Task: estimate the r2SCAN meta-GGA result for CeRhIn5 (space group P4/mmm).
Answer: density 8.21 g/cm³

Q: What does r2SCAN meta-GGA give for URhGa (space group P-62m)?
A: The density is 12.1 g/cm³.

Q: What does r2SCAN meta-GGA give for Ti(SO4)2 (space group R3)?
A: The density is 2.66 g/cm³.

Task: estimate the r2SCAN+U+rVV10 result for RbVBr3 (space group P63cm).
Answer: density 4.22 g/cm³

Task: estimate the r2SCAN meta-GGA result for Zr2Ni2Rh (space group P4/mbm) (remark: elastically unstable).
Answer: density 8.60 g/cm³

Task: estimate the r2SCAN+U result for Ba3ScTi2O8 (space group P-3m1).
Answer: density 5.08 g/cm³

Task: estimate the r2SCAN meta-GGA result for ordered Au3Ga0.5Al0.5 (space group I4/mmm).
Answer: density 15.4 g/cm³

Q: What does r2SCAN meta-GGA give for TiTa2Al (space group P4/mmm) (remark: elastically unstable)?
A: The density is 10.6 g/cm³.

Task: estimate the r2SCAN meta-GGA result for La3Zn2Ga4 (space group C2/m).
Answer: density 6.40 g/cm³

Q: What does r2SCAN meta-GGA give for Zr5Sb3 (space group P6_3/mcm) (remark: elastically unstable)?
A: The density is 7.55 g/cm³.

Task: estimate the r2SCAN meta-GGA result for LaZn3As3 (space group P6_3/mmc).
Answer: density 5.90 g/cm³

Q: What does r2SCAN meta-GGA give for LaMnCo2 (space group R-3m)?
A: The density is 6.57 g/cm³.

Task: estimate the r2SCAN meta-GGA result for YZn3P3 (space group P6_3/mmc).
Answer: density 4.64 g/cm³

Q: What does r2SCAN meta-GGA give for BaWO4 (space group Cmcm)?
A: The density is 7.53 g/cm³.
In experiments on BaWO4 (tetragonal, I41/a), the density is 6.4 g/cm³.

Task: estimate the r2SCAN meta-GGA result for Cs2FeCuH6 (space group P-3m1).
Answer: density 4.11 g/cm³

Q: What does r2SCAN meta-GGA give for La2RhGe (space group P2_1/m)?
A: The density is 7.12 g/cm³.